Simulation summary

VGe2 in I4/mmm, (100) surface, 8.1 Å film by WC (remark: doubtful: it includes the strain energy of another functional's geometry) -> surface energy 2.0 J/m²
Ir2ZnAl, (110) thin film, roughly 13 Å in thickness, outermost Ir sites occupied by Cu by DFT-r2SCAN -> work function 4.8 eV
(110) Sr2MgSn surface in No. 225, 11.3 Å thick by HISS -> calculated band gap 0.0 eV
zirconium dodecaboride (ZrB12) in No. 225, (001) face, 7.4 Å thick by sX-LDA -> density of states within about 0.2 eV of the Fermi level 0.205 states/eV per atom
TiCrIr6 in No. 187, Fe replacing Ir (site 2 of 2), 1 out of 18 by r²SCAN+rVV10 -> density of states within about 0.4 eV of the Fermi level 0.635 states/eV per atom, spin polarisation near the Fermi level 13.79 %, net spin moment of the cell 5.227 μB, largest spin moment on one atom 3.027 μB
antiperovskite Co3PdN, Ni replacing Pd, 1 out of 8 by DFT-r2SCAN -> density of states within about 0.4 eV of the Fermi level 0.642 states/eV per atom, spin polarisation near the Fermi level -76.37 %, net spin moment of the cell 45.15 μB, largest spin moment on one atom 1.788 μB
ZrCo4Pd in No. 216, neutral C at an interstitial site, 24-atom simulation cell, with respect to the elemental phases by DFT-PBEsol -> formation energy 1.4 eV
La2ScZrAs4 in No. 10 by rev-vdW-DF2 -> density of states within about 0.4 eV of the Fermi level 0.293 states/eV per atom
ordered SnS1.5Se0.5 in No. 8 by DFT (LDA) (remark: doubtful) -> hole mass (harmonic mean over directions) 0.564 m_e
MnAl5 in No. 11, Pb replacing Al (site 4 of 4), 1 out of 30 by AM05 -> density of states within about 0.4 eV of the Fermi level 0.538 states/eV per atom
CuC2NH2Br in No. 2, free-standing 2D crystal, N = 2 layers by r²SCAN+D3(BJ) -> electron affinity 3.7 eV
(010) Cd2ZnTe3 surface in No. 9, 6.7 Å thick by DFT-PBEsol -> ionization potential 5.3 eV